Simulation summary

| crystal | space group | system | theory | remark | surface energy [J/m2] |
|---|---|---|---|---|---|
| chalcopyrite SnCdP2(100) surface | I-42d, tetragonal | - | r2SCAN+rVV10 | - | 0.85 |
| tetragonal Ag2BaSiS4(001) surface | I-42m, tetragonal | - | r2SCAN+rVV10 | - | 0.52 |
| monoclinic Mg3TeSe2(010) surface | Cc, monoclinic | - | r2SCAN | - | 0.44 |
| Bi2CuFeO6 | R3 | (02-21) surface | r2SCAN+U | - | 0.94 |
| monoclinic Zr4ScN(20-1) surface | C2/c, monoclinic | - | r2SCAN | - | 1.85 |
| monoclinic V2CrRbO7(100) surface | P2/c, monoclinic | - | r2SCAN+U | - | 0.29 |
| YV3O9 | P21/m | (101) surface | r2SCAN | - | 0.44 |
| trigonal Co4Fe3Ge2(01-13) surface | P-3m1, trigonal | - | r2SCAN | - | 1.97 |
| tetragonal Bi2Ag2Sr(112) surface | P4/nmm, tetragonal | - | r2SCAN | - | 0.46 |
| monoclinic Ru3Sr2O10(100) surface | C2, monoclinic | - | r2SCAN | - | 0.39 |
| hexagonal MgB2(10-13) surface | - | - | PBEsol | - | 1.97 |
| tetragonal Hg2GeSe4(101) surface | I-4, tetragonal | - | r2SCAN+rVV10 | may be polar | 0.50 |
| monoclinic ordered Sr0.5Ca0.5O2(111) surface | C2, monoclinic | - | r2SCAN | - | 0.68 |
| ruarsite (RuAsS) | P21/c | (010) surface | r2SCAN+rVV10 | - | 1.57 |
| orthorhombic BaSi6N8(011) surface | Imm2, orthorhombic | - | r2SCAN+rVV10 | - | 2.49 |
| Mg4CdSe5 | I-4 | (132) surface | r2SCAN+rVV10 | - | 0.61 |